Calculated properties

Task: estimate the DFT-r2SCAN result for Ta-site Ni in tantalum diboride [P-3m1, trigonal] (site fraction 1/18).
Answer: average DOS within approximately ±0.4 eV of the Fermi level 0.261 states/eV per atom

Q: What does BEEF-vdW give for Sr4N2BrI [R-3m]?
A: The calculated widest band gap in the vicinity of the Fermi level is 2.015 eV and the calculated energy gap between occupied and unoccupied states is 2.015 eV.

Task: estimate the r2SCAN+D3(BJ) result for GeNO2 [Pm, monoclinic].
Answer: calculated widest band gap in the vicinity of the Fermi level 4.169 eV and calculated energy gap between occupied and unoccupied states 4.169 eV

Task: estimate the PET-OMat-S+D3(BJ) (machine-learned potential) result for MgCdZn2TeSe3 [Pm, monoclinic].
Answer: Hill shear modulus 18.13 GPa, Young's modulus (Voigt–Reuss–Hill average) 48.51 GPa, max. Γ phonon freq. (computed cell) 321.7 cm⁻¹, formation energy referenced to the R3m phases of MgCdZn2Te4 and MgCdZn2Se4 33.17 meV per atom, νH 0.338 and longitudinal sound speed in the polycrystalline material 3.860 km s⁻¹

Q: What does DFT-r2SCAN give for Pt4ZnAl3(100) [I4/mmm, tetragonal] (10.0 Å slab)?
A: The work function φ is 5.00 eV.

Task: estimate the DFT-r2SCAN result for a neutral Ag-site vacancy (site 1 of 5) in Ag14InSn [P4/mmm, tetragonal] (32-atom supercell, elemental reference states).
Answer: E_f 0.86 eV

Q: What does DFT (LDA) give for Ti12Ir2CuNi [Fm-3]?
A: The average DOS within approximately ±0.4 eV of the Fermi level is 1.344 states/eV per atom.

Q: What does DFT-HSE06 give for In-site Tl (3-fold site) in indium(I) sulfide [R-3m, rhombohedral] (site fraction 1/16)?
A: The average DOS within approximately ±0.4 eV of the Fermi level is 0.287 states/eV per atom.

Task: estimate the DFT-r2SCAN result for Sc5Se4S [I4/m].
Answer: atomic volume 19.9 Å³ per atom

Q: What does r2SCAN+rVV10 give for SrRuGe3(10-10) [P63/mmc, hexagonal] (10.6 Å slab)?
A: The work function φ is 3.68 eV.

Q: What does HISS give for Nb2CoNi3(10-10) [P63/mmc, hexagonal] (4.1 Å slab)?
A: The magnetic moment per atom is 0.57 μB per atom.

Task: estimate the DFT-HSE06 result for an ultrathin sheet of MnTe2S6 [C2/m, monoclinic] (2 monolayers).
Answer: VBM depth below vacuum 5.88 eV

Task: estimate the DFT (LDA) result for neutral interstitial Ca in CaFeTeO6 [P312, trigonal] (27 atoms/cell).
Answer: calculated energy gap between occupied and unoccupied states 0.000 eV

Task: estimate the DFT-PBEsol result for a neutral Ti-site vacancy (site 2 of 3) in Ti3MoNi4Si4 [Pm, monoclinic] (24-atom supercell, elemental reference states).
Answer: E_f 3.31 eV

Task: estimate the LAK result for SnGe4Se4Te(11-20) [R3m, rhombohedral] (8.0 Å slab).
Answer: calculated energy band gap 1.04 eV

Task: estimate the DFT-r2SCAN result for Zn-site W in chalcopyrite zinc germanium arsenide (site fraction 1/8).
Answer: energy of substitution 3.16 eV

Q: What does DFT-HSE06 give for B-site Cl in HfFe5B2 [Immm, orthorhombic] (25% Cl-doped)?
A: The total magnetization of the cell is 26.65 Bohr magnetons and the maximum local spin moment is 2.990 Bohr magnetons.

Q: What does TM give for neutral interstitial Mo in V2ReMoS8 [Pmm2, orthorhombic] (24 atoms/cell)?
A: The average DOS within approximately ±0.4 eV of the Fermi level is 0.316 states/eV per atom, the spin polarisation in the vicinity of the Fermi level is 4.68 %, the total magnetization of the cell is 3.816 Bohr magnetons and the maximum local spin moment is 2.227 Bohr magnetons.

Q: What does optB88-vdW give for Pt-site Al in SnPtS3Se [Cm, monoclinic] (site fraction 1/6)?
A: The calculated widest band gap in the vicinity of the Fermi level is 0.690 eV and the calculated energy gap between occupied and unoccupied states is 0.000 eV.

Q: What does CHGNet 0.3.0 (machine-learned potential) give for the (110) surface of Ni2Ge3O8 [C2/m] (9.8 Å film)?
A: The surface energy per unit area is 0.85 J m-2.

Task: estimate the DFT-r2SCAN result for V4Fe5Ga(110) [P4/mmm, tetragonal] (8.0 Å slab) (remark: doubtful).
Answer: average DOS within approximately ±0.2 eV of the Fermi level 0.839 states/eV per atom, spin polarisation in the vicinity of the Fermi level -23.88 % and maximum local spin moment 2.070 Bohr magnetons

Q: What does DFT-PBEsol give for TlHgInBr6 [P312, trigonal]?
A: The atomic volume is 34.0 Å³ per atom.

Task: estimate the DFT-PBEsol result for SnGe3Se3Te(010) [Cm, monoclinic] (6.1 Å slab).
Answer: surface energy per unit area 0.43 J m-2

Q: What does optB88-vdW give for a neutral Ge-on-Si antisite in SiGe [P3m1] (36-atom cell, Si-rich) (remark: doubtful: it includes the strain energy of another functional's geometry)?
A: The E_f is -0.05 eV.